Calculated properties

RPBE//r2SCAN+rVV10 predicts that the reaction Al(OCH3)3* → Al vacancy + Al(OCH3)3(g) at a top Al atom (originally bonded to 3 F and 3 O) on surface-fluorinated α-Al2O3(0001), 10.2 F nm⁻² (in a rebuilt form of the surface, 1.37 nm² cell) (remark: not checked against measurements; the starting site has a lower form; the surface has many rebuilt forms, and lower ones may exist) has an energy change on desorption of the etch product of 4.07 eV.
HSEsol gives a gold substitutional on hafnium in monoclinic hafnium dioxide (in its lowest form at each charge) (remark: the supercell may bias an open shell's anisotropy; not checked against measurements) a slope of defect formation energy vs. (001) biaxial tensile strain, charge state +2, Fermi level at VBM of 81 meV/% and a strain coefficient of the formation energy for uniaxial stress along [100], tension positive, charge state q = +2, E_F = VBM of 88 meV/%.
r²SCAN gives Re at the coincidence interface of Mo(110) with N-terminated TiN(111) (most stable site, one solute atom per 0.98 nm², matched at 14:13 surface cells, rotated by 0.8°, TiN strained by 0.2% and -2.7%) (remark: an idealized interface, with no sites tried inside the TiN) a shortest Re–Mo interatomic distance involving the solute of 2.68 Å, a shortest Re–N interatomic distance involving the solute of 3.62 Å, a QTAIM charge of the Re solute of -0.78 e and a Voronoi volume of the Re solute of 15.8 Å^3.
r2SCAN ΔSCF predicts that an arsenic substitutional on silicon next to fluorine in an interstitial position in α-quartz silicon(IV) oxide (P3_221) (charge 0, atom: F with 1 As at 1.77 Å, part of the defect) (remark: such values missed their lab check, which had only other elements) has a F 1s binding energy minus that of fluorine substituting for oxygen in charge state +1 of -5.36 eV, an initial-state contribution to the F 1s core-level shift relative to substitutional F on the O site in charge state +1 of -4.77 eV and a final-state component of the F 1s CLS (vs. F_O with q = +1) of -0.59 eV.
r2SCAN ΔSCF on r2SCAN+rVV10 geometries predicts that an N atom (in C6H18N3Si; bonded to 2 C and Si) of reacted SiH(NMe2)3 (split into C6H18N3Si (on Ru) and H (on Ru)) on bare Ru(0001) (coverage 0.99 per nm²) (remark: not checked against measurements; other products may be lower) has an initial-state part of the N 1s shift (relative to N bonded to 2 C and Si in gaseous SiH(NMe2)3, after adding the adsorbate-free surface's work function) of 1.57 eV.
HSE06 on r2SCAN geometries gives a Zn atom (bonded to 4 O; 3.40 Å from the defect) at interstitial H (charge -1; as H on metal; nearest metals Zn at 1.6 Å, Zn at 1.7 Å, In at 3.3 Å, Zn at 3.4 Å and Zn at 3.4 Å) in reduced-density amorphous InGaZnO4 (ρ = 5.24 g cm⁻³) (remark: such values missed their lab check; a learned potential made the glass; usually not the lowest form at this charge) a ⁶⁷Zn NQCC (C_Q) of -17.0 MHz.
ωB97M-V/C-PCM//B3LYP-D4 predicts that the aqueous-phase reaction between HF and Si(NH2)(NHSiH3)3 forming SiH3(NH2) and SiF(NH2)(NHSiH3)2 (undissociated molecules at 1 mol/L in pure water, no explicit solvent) (remark: checked against only a few measurements) has a change in Gibbs energy on reaction at 25 °C of -83.8 kJ mol⁻¹.
rev-vdW-DF2 gives C2H6 adspecies on the Al termination of CuAl2(001) (theta phase) a C–H bond length in the adsorbate of 1.10 Å and a C–C bond length in the adsorbate of 1.53 Å.
ωB97X-D3(BJ) predicts that the gas-phase oxidative addition CoCp(CO) + CH4 → CoH(CH3)Cp(CO) (remark: a species has a lower, rearranged form; a species is a high-lying singlet, not what would really form) has a distance in the product between the formerly bonded C and H atoms of 2.28 Å, a Mayer bond order of the broken C-H bond in the product of 0.05, a length of the newly formed Co–C bond in the product of 1.97 Å, a MBO of the newly formed Co–C bond in the product of 0.95, a length of the newly formed Co–H bond in the product of 1.44 Å and a MBO of the newly formed Co–H bond in the product of 0.81.
r2SCAN+rVV10 gives Ge-doped polar orthorhombic ZrO2 (Pca2₁) with Ge on 6.25% of cation sites ((001) film at -2% biaxial strain, one quasi-random Zr30Ge2O64 cell, uniform polarization reversal with the polar and spacer layers swapping roles) (remark: this method missed its lab check; real films switch at far lower fields) an intrinsic coercive field from max. dE/dP along the path, forward switching of 6.8 MV/cm and an intrinsic coercive field from the maximum slope of the switching path, backward of 6.8 MV/cm.
GGA-PBEsol predicts that wurtzite GaN with Be on 18.8% of the cation sites and compensating vacancies on 6.25% of the N sites (stress-free, one quasi-random Ga39Be9N45 cell, single domain) (remark: the same calculation in r2SCAN+rVV10 missed its lab check) has a piezoelectric coefficient d33 of 3.1 pm/V, a piezoelectric coefficient d31 of -1.8 pm/V, a piezoelectric coefficient d15 of -3.3 pm/V and a clamped-film piezoelectric coefficient d33,f along c of 2.20 pm/V.
transition-state theory on ωB97M-V//r2SCAN+rVV10 with a CCSD(T) cluster correction gives the reaction Cl* + H* → HCl(g) (recombinative desorption; both atoms leave one Ge atom) with both atoms from the first of two neighbouring top atoms that aren't dimerised (GeH-Cl and GeH-H) on otherwise H-covered Ge(001)-(2×1) with an in-plane strain of +1.5% (2.64 nm² cell) (remark: r2SCAN+rVV10 missed its lab check on barriers) a lg(k/s⁻¹) at 300 °C of -5.0, a lg(k/s⁻¹) at 400 °C of -2.2 and a lg(k/s⁻¹) at 500 °C of -0.1.
PBE0-D3(BJ) gives the gas-phase reaction SiMe3(dmp) → SiMe3 + dmp (dmp: 3-dimethylaminopropyl) a Si-C bond distance to the departing ligand in the reactant complex of 1.878 Å, a Si-N bond distance to the departing ligand in the reactant complex of 4.739 Å, a Σ(Wiberg-Mayer bond orders) to the leaving ligand of 0.88, a relaxed force constant of the bond that breaks of 278 N/m, a Bader charge of the leaving ligand in the reactant of -0.70 e and a D_e to unrelaxed fragments of 409 kJ mol⁻¹.
RPBE//rev-vdW-DF2 predicts that the reaction CH3CH(CH3)O* → CH3C(CH3)O* + H* on W(110) (remark: not checked against measurements) has a reaction energy for separately adsorbed reactants and products of 0.04 eV.
r2SCAN ΔSCF gives a chlorine substitutional on oxygen next to fluorine in an interstitial position in monoclinic zirconium oxide (P2_1/c) (charge +2, on the O site with 3 Zr at 2.05 to 2.16 Å, atom: Zr with 6 O at 2.04 to 2.38 Å, 1 F at 2.38 Å and 1 Cl at 2.47 Å, 2.4 Å from the defect) (remark: such values missed their lab check, which had only other elements) a Zr 3d core-level shift relative to the perfect crystal of 0.67 eV, an initial-state Zr 3d binding-energy shift with respect to the pristine crystal of 0.72 eV and a screening contribution to the Zr 3d binding-energy shift with respect to the pristine crystal of -0.05 eV.
PBE0-D3(BJ)//ωB97X-D3(BJ) gives the gas-phase dissociative ionization e⁻ + SnCl3(OSiMe3) → SnCl2(OSiMe3)⁺ (rearranged) + Cl + 2 e⁻ (remark: not checked against measurements) a minimum energy thermochemically required for the reaction at 0 K of 10.33 eV.
r2SCAN+rVV10 gives the etch step (*Si)SiCl3 + Cl(g) → *Si• + SiCl4(g) (Cl• breaking the last Si-Si back bond; once the site has reacted with 2 HCl) on Si(111), with one H on each top Si atom (1.15 nm² cell) (remark: not checked against measurements; without the halogen atom's spin-orbit coupling) a pre-reaction adsorption energy, negative for a bound state of -0.32 eV and a net reaction energy including product desorption, relative to the separated reactants of -2.77 eV.
optB88-vdW//rev-vdW-DF2 gives the molybdenum (321) surface with adsorbed SiCl (1.11 nm² cell) (remark: at best metastable in rev-vdW-DF2) a mean formation energy per adsorbate at 0.9 per nm², referenced to SiH4(g), HCl(g) and H2(g) of -2.71 eV, a mean formation energy per adsorbate at 2.7 per nm², referenced to SiH4(g), HCl(g) and H2(g) of -2.67 eV, a mean formation energy per adsorbate at 3.6 per nm², referenced to SiH4(g), HCl(g) and H2(g) of -2.61 eV, a mean formation energy per adsorbate at 5.4 per nm², referenced to SiH4(g), HCl(g) and H2(g) of -2.56 eV and a mean formation energy per adsorbate at 10.8 per nm², referenced to SiH4(g), HCl(g) and H2(g) of -1.87 eV.
ωB97M-V//ωB97X-D3(BJ) predicts that the gas-phase dissociative electron attachment e⁻ + NsBu2 → CH3CH2CH(CH3)NC(CH3)CH2CH3 + H⁻ (parent molecule: di-sec-butylaminyl radical) (remark: not checked against measurements) has a minimum energy thermochemically required for the reaction at 0 K of 0.45 eV.
harmonic transition-state theory on optB88-vdW//rev-vdW-DF2 predicts that the reaction Ti(N(CH3)2)(Cp)* → Ti(Cp)* + N(CH3)2* on N/Ti-terminated TiN(100) (remark: the same calculation in rev-vdW-DF2 missed its lab check on barriers; the saddle has no imaginary mode on a rigid slab) has a log10(k_f/s⁻¹) at 200 °C of -5.1, a log10(k_f/s⁻¹) at 300 °C of -1.9, a log10(k_f/s⁻¹) at 400 °C of 0.4 and a log₁₀(k_−1/s⁻¹), reverse step, per site with θ = 1 for each reacting adsorbate, T = 300 °C of 10.1.
r2SCAN+rVV10 gives Zn+Ti co-substituted AlN in the zinc blende structure (cation site fractions: Zn 12.5%, Ti 12.5%) (stress-free, one quasi-random Al36Zn6Ti6N48 cell) (remark: not checked against measurements) an a-axis length of 4.418 Å.
r2SCAN-D4//ωB97X-D3(BJ) predicts that the gas-phase electron-impact dissociative ionization AsHCl2 + e⁻ → Cl⁺ + AsHCl + 2e⁻ (remark: not checked against measurements) has a minimum energy thermochemically required for the reaction at 0 K of 16.19 eV.
r²SCAN predicts that La_i in a-SiOCN:H (11% H) (charge +3, Fermi level at mid-gap, mean over cells' lowest sites) (remark: not checked against measurements; the glass is a bond-switching model) has a solution energy referenced to bulk La of 0.69 eV and a solution energy relative to an isolated La atom of -3.24 eV.
ωB97X-D3(BJ) gives gaseous Te(OH)(OiPr) (name: hydroxo(isopropoxo)tellurium) a shortest center-to-ligand Te-O distance of 1.930 Å, a largest Te–O separation between centre and ligand of 1.951 Å and an O–Te–O angle of 99 degrees.